First-principles data

Hf1 Pd1 Zr2 [P4/mmm], neutral native hafnium interstitial, 32 atoms per supercell | hybrid DFT (HSE06) | electronic density of states near the Fermi level (within about 0.4 eV): 0.752 states/eV per atom
Cu1 Ni2 Ti1 [P4/mmm], platinum-for-nickel substitution, doped with 25% platinum | DFT (r2SCAN) | electronic density of states near the Fermi level (within about 0.4 eV): 0.444 states/eV per atom
Ni2Pd3AuZn6 [I4mm] | DFT-PBEsol (remark: doubtful) | electronic density of states near the Fermi level (within about 0.4 eV): 0.280 states/eV per atom
Ir1 Ru7 Si8 [Fmmm], neutral ruthenium vacancy (site 3 of 3), 32 atoms per supercell | optB88-vdW (remark: doubtful) | electronic density of states near the Fermi level (within about 0.4 eV): 0.205 states/eV per atom
Cu4 Rh1 Ti1 [F-43m], niobium-for-titanium substitution, sublattice concentration 1/4 | optB88-vdW | electronic density of states near the Fermi level (within about 0.4 eV): 0.572 states/eV per atom
Ga1 O8 Pt3 [R-3m], neutral native gallium interstitial, 24 atoms per supercell | HSE06+D3(BJ) | electronic density of states near the Fermi level (within about 0.4 eV): 0.294 states/eV per atom
Ga5As3Te3 [Pmm2] | r2SCAN+D3(BJ)-ATM | electronic density of states near the Fermi level (within about 0.4 eV): 0.040 states/eV per atom
As1 B5 N4 [I-4m2] | DFT-PBEsol | electronic density of states near the Fermi level (within about 0.4 eV): 0.063 states/eV per atom
Cu2 Hf1 In2 Ni2 Ti1 [P-4m2] | optPBE-vdW | electronic density of states near the Fermi level (within about 0.4 eV): 0.492 states/eV per atom
Ir1 Sc4 Zn3 [P4/mmm], neutral scandium antisite on the zinc site (site 1 of 3), 32 atoms per supercell | DFT (r2SCAN) | electronic density of states near the Fermi level (within about 0.4 eV): 0.742 states/eV per atom
La4 Ni3 Pb4 [R3], strontium-for-lanthanum substitution (7-fold site), sublattice concentration 1/12 | DFT (r2SCAN) | electronic density of states near the Fermi level (within about 0.4 eV): 0.655 states/eV per atom
Si3 Sn1 [P3m1] | BEEF-vdW | electronic density of states near the Fermi level (within about 0.4 eV): 0.092 states/eV per atom
C2 P1 Sb1 Sc4 [P-6m2] | hybrid DFT (HSE06) | electronic density of states near the Fermi level (within about 0.4 eV): 0.175 states/eV per atom
Y6CuSe3S2 [C2/m], C substituting for S, 1 in 8 | DFT-PBEsol | electronic density of states near the Fermi level (within about 0.4 eV): 0.424 states/eV per atom
C1 Hf2 Zn1 [P63/mmc] | optPBE-vdW | electronic density of states near the Fermi level (within about 0.4 eV): 0.596 states/eV per atom
C49 TiSi2 [Cmcm] | DFT (r2SCAN) | electronic density of states near the Fermi level (within about 0.4 eV): 0.264 states/eV per atom
Ni3 Pt1 Si4 Y2 [P-4m2], bismuth-for-silicon substitution (site 1 of 3), sublattice concentration 1/16 | DFT (r2SCAN) | electronic density of states near the Fermi level (within about 0.4 eV): 0.454 states/eV per atom
Sr2Rh4PdSb3 [P-4m2] | N12 | electronic density of states near the Fermi level (within about 0.4 eV): 0.747 states/eV per atom
H1 Ni2 [P-3m1], neutral nickel vacancy, 27 atoms per supercell | DFT (LDA) | electronic density of states near the Fermi level (within about 0.4 eV): 1.377 states/eV per atom | spin polarization ratio near the Fermi energy: -15.87 % | largest on-site spin moment: 0.218 μB
L21 ScNi2Ga, hafnium-for-scandium substitution, sublattice concentration 1/8 | TM | electronic density of states near the Fermi level (within about 0.4 eV): 0.655 states/eV per atom
Ir1 Ni1 Si1 [P4/nmm] | BLYP | electronic density of states near the Fermi level (within about 0.4 eV): 0.805 states/eV per atom
KBa3Nb4O12 [P4/mmm], Cl substituting for O (site 3 of 3), 1 in 24 | SCAN+rVV10 | electronic density of states near the Fermi level (within about 0.4 eV): 0.250 states/eV per atom
Si3 Y1 [I4/mmm], scandium-for-yttrium substitution (17-fold site), sublattice concentration 1/8 | DFT (r2SCAN) | electronic density of states near the Fermi level (within about 0.4 eV): 0.346 states/eV per atom
Au1 Rh2 Y5 [Fmmm], neutral gold antisite on the yttrium site (4-fold site), 32 atoms per supercell | DFT-PBEsol | electronic density of states near the Fermi level (within about 0.4 eV): 0.838 states/eV per atom